Relaxed structures from a DFT study of these cases:
- an N vacancy with added H near the interface of Al2O3 on GaN(0001)
- an N vacancy near the interface of Al2O3 on GaN(0001)

They can include metastable forms and reference structures, such as a clean host or a free molecule. Learned potentials proposed many of the starting structures, and made any amorphous part.

A periodic cell (Al52Ga75H5N74O79, charge +2), relaxed in r2SCAN:
285
Lattice="11.4785 0 0 -0.4415 11.47 0 -0.3313 -0.3754 23.6772" pbc="T T T"
N 7.863 5.511 0.043
N 8.744 2.474 0.12
N 2.531 4.017 0.075
N 10.955 4.801 0.144
N 0.8 10.1 0.054
N 6.544 0.187 0.236
N 0.339 1.705 0.196
N 4.754 6.274 0.189
N 6.966 8.568 0.155
N 3.906 9.369 0.203
N 1.686 7.074 0.265
N 10.042 7.851 0.305
N 9.159 10.917 0.278
Ga 5.165 1.497 0.675
Ga 2.161 2.209 0.701
Ga 7.358 3.755 0.684
Ga 10.478 3.024 0.783
Ga 4.315 4.476 0.754
Ga 1.231 5.255 0.807
Ga 9.574 6.022 0.813
Ga 6.563 6.765 0.782
Ga 3.483 7.581 0.832
Ga 0.342 8.369 0.844
Ga 5.673 9.843 0.826
Ga 2.551 10.64 0.75
Ga 10.968 11.356 0.801
Ga 8.302 0.749 0.856
Ga 8.685 9.11 0.886
N 5.188 1.466 2.667
N 2.112 2.224 2.675
N 10.502 2.994 2.734
N 7.398 3.752 2.687
N 4.309 4.506 2.717
N 6.539 6.806 2.743
N 2.544 10.647 2.714
N 10.953 11.4 2.746
N 8.291 0.717 2.784
N 1.23 5.282 2.753
N 9.612 6.036 2.762
N 3.442 7.58 2.77
N 0.354 8.349 2.781
N 8.725 9.116 2.81
N 5.656 9.877 2.763
Ga 3.434 0.964 3.338
Ga 5.643 3.238 3.337
Ga 6.511 0.209 3.362
Ga 0.354 1.723 3.362
Ga 8.728 2.508 3.378
Ga 2.552 3.995 3.358
Ga 10.94 4.773 3.388
Ga 7.846 5.52 3.375
Ga 4.772 6.286 3.354
Ga 1.675 7.063 3.392
Ga 10.053 7.823 3.388
Ga 6.96 8.59 3.405
Ga 3.877 9.382 3.358
Ga 0.796 10.137 3.392
Ga 9.178 10.906 3.399
N 6.52 0.212 5.315
N 3.423 0.972 5.306
N 0.344 1.726 5.332
N 8.739 2.498 5.343
N 5.643 3.255 5.306
N 2.541 4.009 5.325
N 10.938 4.777 5.349
N 7.861 5.541 5.337
N 4.771 6.304 5.315
N 10.053 7.826 5.345
N 3.878 9.389 5.313
N 0.782 10.137 5.341
N 1.668 7.067 5.353
N 6.969 8.61 5.354
N 9.179 10.902 5.353
Ga 5.191 1.476 5.937
Ga 4.31 4.522 5.933
Ga 3.457 7.597 5.904
Ga 0.33 8.352 5.945
Ga 5.646 9.902 5.946
Ga 2.55 10.658 5.94
Ga 11.382 -0.055 5.975
Ga 8.286 0.708 5.958
Ga 2.103 2.233 5.972
Ga 10.504 2.999 5.988
Ga 7.404 3.765 5.96
Ga 1.218 5.274 5.966
Ga 9.62 6.048 5.996
Ga 6.539 6.819 5.951
Ga 8.745 9.111 5.978
N -0.09 -0.071 7.942
N 8.286 0.7 7.92
N 5.179 1.484 7.891
N 7.401 3.772 7.921
N 4.29 4.539 7.898
N 6.548 6.84 7.907
N 3.457 7.612 7.866
N 0.334 8.345 7.916
N 8.767 9.105 7.941
N 5.648 9.92 7.902
N 2.541 10.661 7.893
N 2.087 2.247 7.958
N 10.513 3.004 7.967
N 1.209 5.3 7.957
N 9.631 6.051 7.972
Ga 1.687 7.108 8.362
Ga 3.429 0.964 8.535
Ga 8.726 2.482 8.535
Ga 5.621 3.263 8.508
Ga 4.779 6.325 8.473
Ga 6.975 8.645 8.517
Ga 3.882 9.404 8.488
Ga 0.798 10.109 8.539
Ga 6.508 0.24 8.557
Ga 0.326 1.698 8.588
Ga 2.537 4.034 8.568
Ga 7.853 5.557 8.565
Ga 10.078 7.826 8.628
Ga 9.172 10.899 8.561
Ga 10.932 4.786 8.652
H 2.271 6.07 10.302
N 4.785 6.338 10.411
O 1.941 6.993 10.376
N 3.871 9.433 10.434
N 6.463 0.301 10.525
N 3.397 0.961 10.498
N 8.7 2.469 10.478
N 5.595 3.28 10.451
N 7.824 5.56 10.536
N 6.95 8.693 10.462
N 0.826 10.039 10.479
N 9.175 10.898 10.524
N 0.313 1.653 10.611
N 2.517 4.096 10.577
N 10.079 7.811 10.601
N 10.878 4.744 10.663
Ga 7.369 3.749 11.044
Ga 2.107 2.233 11.081
Ga 10.413 2.919 11.15
Ga 4.357 4.584 11.089
Ga 6.522 6.882 11.07
Ga 3.654 7.699 11.096
Ga 8.703 9.133 11.131
Ga 5.63 9.984 11.089
Ga 2.539 10.64 11.119
Ga 8.255 0.701 11.193
Ga 5.109 1.557 11.182
Ga -0.535 11.285 11.162
Ga 9.537 6.057 11.321
Ga 1.067 4.983 11.634
Ga 0.076 8.615 11.573
H 8.299 0.618 12.73
O 6.491 7.372 12.845
O -0.225 10.224 12.835
O 1.876 2.409 12.934
O 7.261 3.332 12.855
O 4.776 4.799 12.924
O 3.82 7.558 12.903
O 5.264 10.047 12.893
O 4.62 2.011 12.989
O 8.975 8.902 12.958
O 2.507 10.743 12.995
O 10.333 2.83 13.097
O 8.983 6.116 13.154
O 0.192 7.724 13.219
Al 8.04 7.609 13.696
Al 5.599 3.341 13.769
Al 0.868 6.192 13.799
Al 5.259 8.443 13.836
Al 0.398 2.406 13.918
Al 8.639 2.892 13.925
Al 4.036 6.091 13.89
Al 4.054 10.931 14.002
Al 1.082 10.91 14.133
Al 10.458 9.043 14.178
Al 3.068 2.257 14.313
O 0.165 0.709 14.364
O 2.424 6.049 14.684
O 8.632 1.334 14.83
O -0.266 5.323 14.835
Al 9.389 5.742 14.912
O 6.909 8.606 14.865
O 5.494 0.539 15.006
O 4.154 3.535 15.008
O 4.244 9.462 15
O 3.057 0.574 15.078
O 5.012 6.872 15.096
O 9.578 7.64 15.134
O 6.698 2.98 15.201
O 8.979 4.039 15.164
O 0.6 9.589 15.239
O 9.406 10.245 15.228
Al 10.132 0.489 15.296
O 1.456 2.769 15.315
Al 6.995 1.171 15.612
O 7.508 5.958 15.652
Al 7.917 9.621 15.943
Al 6.456 7.311 16.155
Al 7.465 4.238 16.284
Al 2.494 6.525 16.412
Al 4.511 0.842 16.548
O 7.166 11.056 16.527
O 10.627 1.552 16.649
Al -0.09 5.263 16.611
Al 4.313 3.942 16.732
Al 4.093 9.197 16.696
O 0.778 6.767 16.803
O 2.655 8.23 16.767
Al 0.84 2.223 16.876
Al 0.926 8.857 16.864
O 9.752 5.842 16.964
Al 9.537 7.614 17.106
O 7.904 8.278 17.106
O 6.155 1.461 17.228
O 3.777 2.344 17.305
O 5.91 4.501 17.355
O 3.173 5.205 17.366
O 5.32 8.066 17.374
O 10.693 8.911 17.436
O 0.242 3.784 17.505
O 4.009 10.776 17.503
O 8.556 3.793 17.726
Al 9.609 2.416 17.881
Al 7.145 0.344 18.065
O 1.584 1.422 18.244
O 1.523 9.778 18.437
O 8.611 1.112 18.555
Al 9.067 5.326 18.71
Al 3.329 2.307 19.049
O 9.658 7.191 19.011
Al 5.067 7.677 19.086
Al 10.305 9.364 19.114
Al 1.585 -0.08 19.219
Al 5.887 4.63 19.193
O 5.948 10.805 19.28
O -0.599 11.066 19.279
O 10.601 2.239 19.357
Al 0.327 3.542 19.438
O 2.164 3.69 19.404
Al 2.913 5.344 19.382
O 4.635 6.001 19.38
O 1.636 6.64 19.437
O 3.742 8.815 19.436
O 8.711 10.137 19.376
Al 4.139 10.641 19.418
O 10.695 4.972 19.478
O 3.434 0.564 19.629
Al 9.897 0.537 19.657
O 4.835 3.252 19.674
O 7.534 5.177 19.686
Al 1.931 8.44 19.66
Al -0.234 6.685 19.849
O 6.5 8.094 19.946
Al 7.147 9.672 19.873
O 0.091 8.507 20.089
O 1.601 -0.312 21.135
O 6.748 2.089 21.331
O 0.522 3.632 21.325
O 3.042 5.164 21.312
O 9.336 0.671 21.374
O 4.002 10.604 21.359
O 3.402 2.285 21.527
O 5.803 4.782 21.527
O 2.033 8.628 21.481
Al 5.256 2.943 21.565
O 8.967 3.869 21.585
O 10.777 6.334 21.584
O 7.262 9.762 21.64
Al 3.178 0.446 21.69
Al 7.601 5.14 21.654
O 8.021 6.925 21.725
O 4.831 7.637 21.743
O 10.036 9.284 21.761
Al 0.478 9.583 21.794
Al 8.351 2.155 21.917
Al 2.24 3.655 21.86
Al 10.601 4.539 21.95
Al 6.633 8.077 21.9
Al 4.479 5.898 22.012
Al 3.659 8.987 22.029
Al 8.775 10.509 22.134
Al 9.619 7.547 22.16
H 6.248 -0.22 22.892
H -0.017 1.314 22.852
H 1.356 6.728 22.922
N 5.266 2.876 23.645
N 3.096 0.523 23.655

A periodic cell (Al52Ga75H5N74O79, charge +2), relaxed in r2SCAN:
285
Lattice="11.4785 0 0 -0.4415 11.47 0 -0.3313 -0.3754 23.6772" pbc="T T T"
N 7.86 5.513 0.044
N 8.74 2.473 0.12
N 2.528 4.017 0.073
N 10.951 4.802 0.147
N 0.797 10.1 0.055
N 6.539 0.184 0.238
N 0.335 1.703 0.199
N 4.751 6.276 0.189
N 6.962 8.569 0.157
N 3.9 9.368 0.204
N 1.682 7.072 0.266
N 10.039 7.851 0.31
N 9.156 10.916 0.285
Ga 5.161 1.496 0.676
Ga 2.158 2.209 0.703
Ga 7.354 3.755 0.686
Ga 10.474 3.022 0.785
Ga 4.312 4.476 0.757
Ga 1.228 5.252 0.812
Ga 9.57 6.021 0.82
Ga 6.559 6.766 0.786
Ga 3.478 7.579 0.836
Ga 0.34 8.367 0.847
Ga 5.666 9.84 0.833
Ga 2.547 10.639 0.756
Ga 10.967 11.353 0.809
Ga 8.297 0.747 0.86
Ga 8.681 9.109 0.892
N 5.183 1.456 2.668
N 2.108 2.215 2.676
N 10.498 2.985 2.735
N 7.393 3.743 2.686
N 4.304 4.498 2.72
N 6.53 6.798 2.747
N 2.54 10.635 2.72
N 8.285 0.707 2.787
N 1.226 5.272 2.755
N 9.607 6.027 2.768
N 3.435 7.57 2.773
N 0.35 8.339 2.784
N 8.719 9.105 2.816
N 5.648 9.866 2.769
N 10.95 11.388 2.752
Ga 3.429 0.953 3.342
Ga 5.638 3.227 3.339
Ga 6.505 0.197 3.367
Ga 0.351 1.712 3.364
Ga 8.723 2.498 3.38
Ga 2.547 3.986 3.365
Ga 10.938 4.761 3.394
Ga 7.838 5.51 3.376
Ga 4.763 6.279 3.364
Ga 1.67 7.052 3.399
Ga 10.051 7.814 3.396
Ga 6.954 8.58 3.412
Ga 3.87 9.367 3.372
Ga 0.792 10.123 3.402
Ga 9.173 10.897 3.402
N 6.513 0.19 5.321
N 3.419 0.952 5.308
N 0.341 1.706 5.33
N 8.734 2.479 5.344
N 5.637 3.235 5.306
N 2.534 3.991 5.331
N 7.848 5.523 5.335
N 4.757 6.29 5.326
N 3.869 9.362 5.328
N 10.936 4.757 5.354
N 1.66 7.046 5.356
N 10.053 7.809 5.355
N 6.962 8.592 5.359
N 0.778 10.112 5.352
N 9.173 10.885 5.355
Ga 5.185 1.456 5.942
Ga 4.305 4.502 5.937
Ga 3.434 7.573 5.937
Ga 2.547 10.639 5.948
Ga 11.378 -0.074 5.976
Ga 8.28 0.689 5.963
Ga 2.097 2.213 5.979
Ga 10.501 2.975 5.989
Ga 7.398 3.744 5.962
Ga 1.216 5.26 5.983
Ga 9.609 6.025 5.986
Ga 6.527 6.801 5.957
Ga 0.334 8.325 5.97
Ga 8.738 9.095 5.977
Ga 5.637 9.88 5.957
N -0.094 -0.095 7.938
N 8.283 0.674 7.925
N 5.176 1.456 7.895
N 7.399 3.743 7.923
N 4.29 4.511 7.895
N 6.533 6.816 7.912
N 3.425 7.576 7.907
N 0.338 8.309 7.945
N 8.756 9.084 7.94
N 5.636 9.891 7.914
N 2.541 10.637 7.899
N 2.084 2.217 7.959
N 10.511 2.969 7.965
N 1.203 5.269 7.972
N 9.611 6.016 7.956
Ga 3.426 0.939 8.545
Ga 8.726 2.456 8.542
Ga 5.617 3.234 8.508
Ga 4.762 6.296 8.483
Ga 1.674 7.051 8.488
Ga 6.966 8.618 8.524
Ga 3.869 9.372 8.509
Ga 0.794 10.097 8.534
Ga 6.505 0.213 8.565
Ga 0.326 1.666 8.606
Ga 2.541 4.005 8.575
Ga 10.919 4.753 8.634
Ga 7.835 5.529 8.562
Ga 10.056 7.79 8.587
Ga 9.175 10.877 8.567
N 5.599 3.249 10.449
N 4.75 6.316 10.419
N 6.469 0.268 10.533
N 3.4 0.926 10.508
N 8.721 2.45 10.486
N 7.799 5.536 10.536
O 1.71 7.085 10.512
N 6.967 8.662 10.469
N 3.857 9.377 10.454
N 0.828 10.027 10.486
N 9.186 10.869 10.523
N 0.314 1.602 10.624
N 2.544 4.018 10.553
N 10.899 4.738 10.633
N 10.087 7.752 10.577
Ga 7.37 3.716 11.036
Ga 2.099 2.201 11.091
Ga 10.452 2.911 11.144
Ga 4.347 4.552 11.07
Ga 6.492 6.865 11.077
Ga 3.539 7.62 11.082
Ga 8.742 9.102 11.111
Ga 5.625 9.942 11.085
Ga 2.548 10.614 11.134
Ga 8.269 0.674 11.195
Ga 5.111 1.528 11.181
Ga 0.327 8.32 11.183
Ga -0.532 11.213 11.225
Ga 9.525 6.004 11.284
Ga 1.196 5.148 11.4
H 8.324 0.604 12.736
O 1.878 2.34 12.949
O 7.269 3.322 12.854
O 4.798 4.785 12.908
O 6.493 7.366 12.856
O 3.814 7.544 12.901
O 5.267 10.051 12.892
O -0.235 10.327 12.93
O 4.627 1.994 12.995
O 8.963 8.943 12.951
O 2.506 10.726 13.017
O 10.346 2.832 13.098
O 9.031 6.158 13.131
O 0.559 7.734 13.116
H 1.117 8.38 13.595
Al 0.977 6.004 13.716
Al 8.047 7.628 13.693
Al 5.605 3.335 13.76
Al 5.253 8.45 13.825
Al 0.406 2.424 13.926
Al 8.657 2.91 13.91
Al 4.079 6.078 13.878
Al 4.064 10.941 13.997
Al 10.338 9.245 14.165
Al 1.077 10.979 14.156
Al 3.073 2.265 14.316
O 0.168 0.764 14.492
O 2.469 6.003 14.683
O 8.612 1.375 14.85
O -0.234 5.342 14.801
Al 9.421 5.776 14.888
O 6.907 8.637 14.859
O 5.482 0.558 15.023
O 4.16 3.541 15.003
O 4.251 9.474 14.999
O 3.035 0.588 15.091
O 8.984 4.077 15.134
O 5.017 6.88 15.099
O 9.613 7.705 15.086
O 6.688 3.014 15.211
O 0.612 9.552 15.184
O 1.462 2.835 15.315
O 9.358 10.325 15.271
Al 10.106 0.567 15.354
Al 6.976 1.214 15.63
O 7.529 6.003 15.619
Al 7.871 9.663 15.963
Al 6.46 7.332 16.146
Al 7.474 4.281 16.259
Al 2.522 6.532 16.399
Al 4.496 0.859 16.559
Al -0.066 5.29 16.59
O 7.14 11.097 16.556
O 10.599 1.619 16.695
Al 4.324 3.956 16.727
O 2.67 8.241 16.742
Al 4.102 9.217 16.697
O 0.801 6.793 16.78
Al 0.932 8.838 16.843
Al 0.836 2.262 16.872
O 9.774 5.88 16.912
Al 9.55 7.647 17.066
O 7.912 8.297 17.09
O 6.136 1.5 17.245
O 3.768 2.367 17.305
O 5.919 4.54 17.344
O 3.183 5.218 17.368
O 5.331 8.087 17.372
O 10.7 8.941 17.411
O 0.266 3.829 17.509
O 4.01 10.791 17.506
O 8.558 3.847 17.71
Al 9.584 2.461 17.921
Al 7.123 0.39 18.093
O 1.577 1.437 18.228
O 1.52 9.784 18.419
O 8.59 1.154 18.589
Al 9.065 5.37 18.698
O 9.659 7.211 18.978
Al 3.329 2.325 19.051
Al 5.069 7.693 19.084
Al 10.305 9.386 19.093
Al 1.584 -0.067 19.202
Al 5.89 4.651 19.187
O 5.941 10.828 19.295
O -0.602 11.088 19.262
O 10.598 2.269 19.375
Al 0.328 3.573 19.438
O 2.165 3.705 19.408
Al 2.916 5.359 19.381
O 4.637 6.018 19.379
O 1.631 6.653 19.429
O 3.738 8.826 19.426
O 8.709 10.156 19.363
Al 4.133 10.652 19.423
O 10.685 4.997 19.464
O 3.427 0.576 19.621
Al 9.898 0.557 19.661
O 4.839 3.269 19.667
O 7.536 5.199 19.684
Al 1.926 8.453 19.653
Al -0.24 6.703 19.844
O 6.5 8.115 19.944
Al 7.147 9.694 19.877
O 0.083 8.522 20.075
O 1.594 -0.305 21.126
O 6.748 2.097 21.325
O 0.521 3.661 21.322
O 3.043 5.178 21.31
O 9.34 0.678 21.379
O 3.99 10.61 21.357
O 3.4 2.294 21.519
O 5.804 4.792 21.526
O 2.026 8.635 21.473
Al 5.258 2.952 21.563
O 8.964 3.878 21.586
O 10.769 6.347 21.577
O 7.265 9.774 21.642
Al 3.169 0.454 21.691
Al 7.6 5.15 21.657
O 8.018 6.936 21.724
O 4.829 7.647 21.74
O 10.036 9.292 21.763
Al 0.474 9.592 21.794
Al 8.349 2.162 21.919
Al 2.239 3.668 21.858
Al 6.631 8.089 21.901
Al 10.596 4.551 21.956
Al 4.479 5.907 22.013
Al 3.651 8.992 22.032
Al 8.778 10.517 22.142
Al 9.616 7.557 22.166
H 6.244 -0.225 22.895
H -0.022 1.309 22.855
H 1.352 6.726 22.923
N 5.262 2.876 23.643
N 3.091 0.523 23.654

A periodic cell (Al52Ga75H5N74O79, charge +2), relaxed in r2SCAN:
285
Lattice="11.4785 0 0 -0.4415 11.47 0 -0.3313 -0.3754 23.6772" pbc="T T T"
N 7.864 5.513 0.043
N 8.745 2.475 0.124
N 2.532 4.019 0.087
N 10.958 4.804 0.146
N 0.803 10.105 0.053
N 6.543 0.188 0.242
N 0.341 1.707 0.202
N 4.756 6.277 0.184
N 6.965 8.571 0.159
N 3.906 9.373 0.202
N 1.687 7.076 0.266
N 10.045 7.854 0.305
N 9.161 10.917 0.284
Ga 5.166 1.5 0.683
Ga 2.163 2.209 0.711
Ga 7.358 3.757 0.689
Ga 10.479 3.025 0.787
Ga 4.318 4.479 0.762
Ga 1.231 5.257 0.816
Ga 9.575 6.024 0.816
Ga 6.561 6.767 0.786
Ga 3.484 7.583 0.833
Ga 0.345 8.372 0.845
Ga 5.671 9.844 0.835
Ga 2.552 10.642 0.759
Ga 10.97 11.356 0.809
Ga 8.301 0.75 0.861
Ga 8.685 9.11 0.89
N 5.184 1.462 2.674
N 2.11 2.219 2.683
N 10.499 2.989 2.737
N 7.394 3.747 2.69
N 4.306 4.504 2.726
N 6.53 6.802 2.747
N 2.542 10.64 2.724
N 8.286 0.711 2.789
N 1.227 5.278 2.759
N 9.608 6.031 2.765
N 3.437 7.576 2.772
N 0.351 8.345 2.782
N 8.719 9.11 2.815
N 5.647 9.872 2.772
N 10.951 11.394 2.753
Ga 3.431 0.957 3.348
Ga 5.639 3.232 3.344
Ga 6.505 0.203 3.37
Ga 0.352 1.717 3.369
Ga 8.724 2.502 3.383
Ga 2.547 3.991 3.369
Ga 10.938 4.767 3.394
Ga 7.839 5.515 3.376
Ga 4.762 6.285 3.368
Ga 1.671 7.058 3.398
Ga 10.051 7.819 3.393
Ga 6.953 8.585 3.41
Ga 3.87 9.372 3.375
Ga 0.793 10.13 3.402
Ga 9.174 10.902 3.403
N 6.51 0.198 5.324
N 3.417 0.96 5.315
N 0.34 1.713 5.336
N 8.733 2.486 5.347
N 5.634 3.241 5.313
N 2.532 3.999 5.336
N 7.844 5.53 5.335
N 4.751 6.299 5.332
N 10.048 7.816 5.349
N 3.864 9.37 5.334
N 10.934 4.764 5.353
N 1.657 7.054 5.355
N 6.955 8.6 5.359
N 0.775 10.121 5.352
N 9.17 10.893 5.356
Ga 5.183 1.462 5.95
Ga 4.303 4.509 5.942
Ga 3.426 7.581 5.943
Ga 11.376 -0.068 5.98
Ga 8.276 0.696 5.966
Ga 2.096 2.221 5.986
Ga 10.5 2.985 5.991
Ga 7.397 3.751 5.964
Ga 1.212 5.27 5.985
Ga 9.607 6.033 5.985
Ga 6.524 6.809 5.955
Ga 0.328 8.334 5.966
Ga 8.733 9.101 5.974
Ga 5.632 9.889 5.96
Ga 2.54 10.648 5.955
N -0.099 -0.088 7.942
N 8.271 0.682 7.929
N 5.171 1.463 7.906
N 7.396 3.751 7.925
N 4.288 4.519 7.905
N 6.524 6.825 7.911
N 3.408 7.589 7.919
N 0.324 8.32 7.932
N 8.743 9.092 7.932
N 5.625 9.903 7.919
N 2.53 10.651 7.91
N 2.084 2.229 7.968
N 10.51 2.98 7.967
N 1.197 5.282 7.973
N 9.606 6.024 7.95
Ga 8.727 2.463 8.539
Ga 5.618 3.24 8.512
Ga 4.754 6.309 8.475
Ga 1.646 7.067 8.497
Ga 6.957 8.628 8.522
Ga 3.858 9.389 8.51
Ga 0.783 10.094 8.548
Ga 6.497 0.22 8.58
Ga 3.422 0.95 8.558
Ga 0.325 1.675 8.603
Ga 2.532 4.023 8.583
Ga 10.914 4.768 8.641
Ga 7.833 5.541 8.557
Ga 10.047 7.801 8.588
Ga 9.164 10.882 8.56
N 4.731 6.337 10.421
N 3.401 0.942 10.534
N 8.729 2.455 10.485
N 5.607 3.257 10.459
N 7.789 5.548 10.529
O 1.679 7.11 10.524
N 6.945 8.668 10.464
N 3.837 9.388 10.467
N 0.813 10.017 10.493
N 9.167 10.872 10.513
N 6.455 0.269 10.56
N 0.319 1.615 10.621
N 2.537 4.046 10.562
N 10.898 4.758 10.64
N 10.06 7.765 10.551
Ga 7.387 3.728 11.026
Ga 3.482 7.617 10.993
Ga 2.097 2.228 11.091
Ga 10.464 2.93 11.13
Ga 4.345 4.565 11.057
Ga 6.48 6.871 11.067
Ga 8.725 9.099 11.102
Ga 5.612 9.935 11.106
Ga 2.52 10.627 11.141
Ga 8.269 0.679 11.195
Ga 5.109 1.547 11.203
Ga -0.548 11.223 11.191
Ga 9.52 6.028 11.288
Ga 0.256 8.34 11.315
Ga 1.19 5.188 11.445
H 8.334 0.612 12.733
O 6.443 7.362 12.846
O 1.929 2.392 12.949
O 7.34 3.321 12.855
O 4.897 4.834 12.851
O 3.694 7.494 12.931
O 8.944 8.88 12.927
O 5.22 9.973 12.906
O -0.278 10.315 12.873
O 2.492 10.739 13.043
O 4.649 2.09 13.051
O 10.403 2.838 13.088
O 8.963 6.106 13.128
O 0.229 7.753 13.139
H 2.963 7.941 13.39
Al 5.709 3.393 13.711
Al 0.842 6.168 13.731
Al 8.017 7.593 13.676
Al 0.46 2.428 13.921
Al 8.747 2.89 13.88
Al 5.285 8.394 13.882
Al 4.059 10.913 14.033
Al 4.05 5.744 14.117
Al 10.446 9.037 14.065
Al 0.987 10.884 14.064
Al 3.13 2.34 14.314
O 0.219 0.759 14.457
O 2.377 6.103 14.706
O 8.664 1.368 14.825
O -0.283 5.33 14.808
Al 9.37 5.747 14.89
O 6.9 8.6 14.87
O 5.614 0.439 14.984
O 4.109 3.897 14.953
O 4.18 9.395 14.993
O 3.226 0.697 15.116
O 8.963 4.035 15.145
O 5.014 6.836 15.083
O 9.582 7.643 15.098
O 6.609 3 15.233
O 0.624 9.586 15.217
O 9.418 10.245 15.176
Al 10.146 0.487 15.313
O 1.507 2.838 15.318
Al 7.041 1.178 15.604
O 7.501 5.956 15.607
Al 7.948 9.616 15.926
Al 6.469 7.3 16.17
Al 7.468 4.242 16.277
Al 4.56 0.848 16.503
Al 2.417 6.541 16.452
O 7.267 11.075 16.545
Al -0.123 5.254 16.588
O 10.63 1.549 16.671
Al 4.346 4.033 16.744
Al 4.071 9.189 16.712
Al 0.846 2.231 16.847
O 0.718 6.76 16.843
O 2.619 8.236 16.796
O 9.721 5.843 16.936
Al 0.912 8.919 16.859
Al 9.563 7.621 17.084
O 7.917 8.264 17.088
O 6.191 1.447 17.214
O 3.845 2.408 17.231
O 5.936 4.57 17.376
O 3.176 5.254 17.385
O 5.314 8.059 17.365
O 10.681 8.955 17.418
O 0.216 3.779 17.487
O 4.026 10.786 17.482
O 8.56 3.799 17.72
Al 9.632 2.437 17.896
Al 7.188 0.349 18.067
O 1.637 1.434 18.19
O 1.525 9.812 18.429
O 8.622 1.15 18.593
Al 9.071 5.342 18.7
Al 3.341 2.325 18.973
O 9.674 7.201 18.984
Al 5.071 7.691 19.088
Al 10.313 9.393 19.104
Al 1.602 -0.048 19.209
Al 5.897 4.652 19.226
O 5.963 10.816 19.272
O -0.585 11.095 19.271
O 10.634 2.251 19.369
Al 0.341 3.567 19.433
O 2.173 3.699 19.37
Al 2.919 5.356 19.394
O 4.639 6.018 19.401
O 1.648 6.657 19.444
O 3.747 8.838 19.415
O 8.72 10.156 19.381
Al 4.152 10.666 19.405
O 10.703 4.988 19.459
O 3.453 0.597 19.609
Al 1.936 8.461 19.649
Al 9.914 0.56 19.672
O 4.833 3.263 19.656
O 7.553 5.19 19.695
Al -0.226 6.7 19.835
O 6.507 8.107 19.942
Al 7.157 9.685 19.878
O 0.095 8.525 20.071
O 1.614 -0.29 21.126
O 6.752 2.1 21.331
O 0.54 3.659 21.319
O 3.047 5.163 21.313
O 4.005 10.62 21.349
O 9.349 0.681 21.386
O 3.417 2.297 21.55
O 5.809 4.788 21.511
O 2.039 8.65 21.469
Al 5.254 2.945 21.564
O 8.978 3.875 21.588
O 10.779 6.345 21.571
O 7.269 9.771 21.643
Al 3.188 0.464 21.694
Al 7.612 5.147 21.66
O 8.025 6.936 21.727
O 4.833 7.65 21.738
O 10.046 9.294 21.76
Al 0.486 9.602 21.792
Al 8.354 2.163 21.922
Al 2.25 3.659 21.878
Al 6.637 8.087 21.904
Al 10.611 4.549 21.953
Al 4.484 5.907 22.006
Al 3.662 9.004 22.029
Al 8.783 10.516 22.14
Al 9.627 7.557 22.16
H 6.247 -0.22 22.898
H -0.015 1.313 22.858
H 1.355 6.726 22.923
N 3.098 0.525 23.66
N 5.269 2.88 23.651
